Calculated properties

Calculations on the ligand transfer O* + PCl3 → O-PCl2* + Cl*, which hands Cl to a top Mo atom (originally bonded to 6 O) on clean (010) facet of α-MoO3 (1.29 nm² supercell) with r2SCAN+rVV10 (remark: not checked against measurements; an electron probably moves on adsorption; the adsorbed molecule has all but reacted; the slab may be too thin; the surface has already gained unpaired spins) yield a ΔE_ads before reaction (negative if bound) of -1.30 eV.
With rev-vdW-DF2//r2SCAN+rVV10, we obtain for the etch step (*Ge)SiF3 → *GeF + SiF2(g) (SiF2 leaving; once the site has reacted with 2 F2) on Si0.5Ge0.5(100)-(2×1), with one F on each dimer atom (at a site where one Si atom starts bonded to F at 1.56, F at 1.59, F at 1.59, Ge at 2.36 Å, 1.22 nm² cell) (remark: r2SCAN+rVV10 missed its lab check on barriers; a lower path may exist; one random arrangement of the alloy; other bonds change too; the products lie above the transition state; the saddle covers only part of the step; the saddle may be that of another motion) an E_act of 2.29 eV and an effective activation energy Ea,eff (largest uphill climb from any state to a later one, desorption included) of 2.85 eV.
Calculations on the breakup of surface-bound SiCl3N(CH3)2 into surface-bound SiCl2N(CH3)2 and Cl fragments on (021)-oriented, Si-terminated C49 TiSi2 (crystal axes chosen so that a < c < b) with optB88-vdW//rev-vdW-DF2 (remark: the same calculation in rev-vdW-DF2 missed its lab check) yield a transition-state energy relative to the adsorbed reactant of 0.77 eV and a transition-state energy relative to the gas-phase reactant of -0.04 eV.
Calculations on a shorted capacitor of polar (Pca21) Hf0.5Zr0.5O2 (001) on W(110) and under Mo(110) (8 cation planes thick, ordered alloy, bcc W and bcc Mo strained to fit the film, abrupt single-domain model, polarization counted from cubic fluorite, polarized away from the top interface, at the interface that the polarization points toward) with r2SCAN+rVV10 (remark: not checked against measurements) yield a N_contacts/A for Hf(film)–W(electrode) of 15.1 per nm², a closest Hf(film)···W(electrode) contact of 2.85 Å and an avg. contact length, film Hf to electrode W of 3.31 Å.
With r2SCAN+rVV10, we obtain for a polar o-phase (Pca21) HfO2 (010) film with 8 layers of metal ions and vacuum on both sides (polar axis along c, 2 H2O adsorbed on each surface per 26 Å² cell) (remark: not checked against measurements) an energy measured from the monoclinic (P21/c) bulk and a reservoir of free H2O at 0 K of 16.3 meV per cation and an energy of the uncleaved crystal above the bulk monoclinic phase (space group P21/c) of 44.8 meV per cation.
With rev-vdW-DF2, we obtain for adsorbed H2 on Ru(0001) a ΔZPE of adsorption of 0.08 eV, a q_Bader(ads) of -0.05 e, an adsorption-induced work function shift Δφ for a surface area of 1.02 nm² per adsorbate of -0.19 eV and a wavenumber of the stiffest harmonic adsorbate mode of 2277 cm⁻¹.
Calculations on Al on Ti's site in anatase TiO2 in I41/amd (charge 0, spin 1/2, about Cs symmetry, nucleus: Al with 6 O at 1.85 to 1.94 Å, part of the defect, 1.94 Å from the atom with the most spin) with DD-PBE0 on HSE06 geometries (remark: a lower, rearranged state exists) yield a ²⁷Al quadrupolar coupling constant of 1.19 MHz and a ∫(ρ↑ − ρ↓) dV over the atom's Voronoi cell of -0.006 electrons.
Calculations on interstitial helium at an intrinsic stacking fault on the (111) plane of ZnTe in F-43m (in the q = 0 charge state) with DFT-r2SCAN yield a Bader charge on He at the most stable fault site of -0.06 e, a nearest-neighbor distance of He at the most stable fault site of 2.774 Å, a helium Bader net charge away from the fault (bulk-like site) of -0.06 e, a shortest bond length of He in the bulk-like region away from the fault of 2.69 Å and a ΔV_rel at a site remote from the fault plane of 4.5 Å³.
With scalar-relativistic PBE0, we obtain for a neutral Be atom interacting with a neutral Zr atom in vacuum (zero of energy at infinitely separated atoms, lowest electronic state obtained) (remark: not checked against measurements) an interaction potential at an internuclear distance of 0.8 Å of 86.59 eV, an interaction potential at an internuclear distance of 0.9 Å of 54.38 eV, an interaction potential at an internuclear distance of 1 Å of 33.89 eV, an interaction potential at an internuclear distance of 1.1 Å of 21.13 eV, an interaction potential at an internuclear distance of 1.2 Å of 13.33 eV and an interaction potential at an internuclear distance of 1.3 Å of 8.628 eV.
Calculations on the gas-phase reaction SiH3OCH(CH3)2 → CH3CHCH2 + SiH3OH with r2SCAN-D4//PBE0-D3(BJ) (remark: the same calculation in ωB97M-V missed its lab check on main-group barriers) yield a ΔH‡(298 K), single step of 225.5 kJ mol⁻¹.
With LAK on r2SCAN geometries, we obtain for an O atom (bonded to 2 In and 2 Zn; 4.00 Å from the defect) at an O vacancy (charge 0; the missing O was bonded to 2 In and 1 Ga; nearest metals In at 1.7 Å, In at 1.8 Å, Ga at 2.2 Å, In at 3.6 Å and Zn at 3.8 Å) in amorphous In-Ga-Zn oxide (In:Ga:Zn = 10:1:1) (remark: such values missed their lab check; a learned potential made the glass; it may ionize in a larger cell) a ¹⁷O C_Q of 2.28 MHz.
With rev-vdW-DF2, we obtain for an ordered monolayer of the carboxylic acid C19H38O2 (R-COOH → RCOO* + H*, R = octadecyl, H* on a surface anion) on bare m-WO3(001) surface (3.69 molecules/nm², 2 per cell) (remark: this kind of calculation missed its lab check; protons moved, so the layer isn't quite the equation's product) a molecular layer thickness, taken as the vertical distance from the uncoated surface's top atom to the layer's top atom, H not counted of 16.0 Å.